According to r²SCAN+rVV10, C22H24CdCl2N8O2S2 (space group P-1, #2) has a mean Bader charge (Cl) of -0.71 e.
At the r2SCAN meta-GGA level, Au6 Pd1 Zn1 (space group I4/mmm, #139) shows a mean Bader charge (Pd) of -0.08 e, a mean Bader charge (Au) of -0.11 e and a mean Bader charge (Zn) of 0.72 e.
At the r²SCAN+rVV10 level, Cl8 H2 Tc1 Tl1 (space group C2/m, #12) shows a mean Bader charge (Tl) of 1.05 e, a mean Bader charge (Tc) of 1.70 e, a mean Bader charge (H) of 0.39 e and a mean Bader charge (Cl) of -0.44 e.
At the r2SCAN meta-GGA level, Cu6 Se8 V1 W1 (space group F-43m, #216) shows a mean Bader charge (Cu) of 0.39 e, a mean Bader charge (V) of 1.33 e, a mean Bader charge (W) of 1.26 e and a mean Bader charge (Se) of -0.62 e.
At the r2SCAN meta-GGA level, Ru2 U1 Zn1 (space group P4/mmm, #123) shows a mean Bader charge (U) of 1.17 e, a mean Bader charge (Ru) of -0.64 e and a mean Bader charge (Zn) of 0.11 e.
At the r²SCAN+rVV10 level, Ag1 Cs2 Nb1 Se4 (space group Fddd, #70) shows a mean Bader charge (Cs) of 0.81 e, a mean Bader charge (Ag) of 0.22 e, a mean Bader charge (Nb) of 1.66 e and a mean Bader charge (Se) of -0.87 e.
At the r²SCAN+U+rVV10 level, Br3 Mn1 Na1 (space group R-3, #148) shows a mean Bader charge (Na) of 0.87 e, a mean Bader charge (Mn) of 1.37 e and a mean Bader charge (Br) of -0.75 e.
According to r2SCAN meta-GGA, Ba3 Mg4 Pd4 (space group Immm, #71) has a mean Bader charge (Ba) of 1.12 e, a mean Bader charge (Mg) of 1.30 e and a mean Bader charge (Pd) of -2.14 e.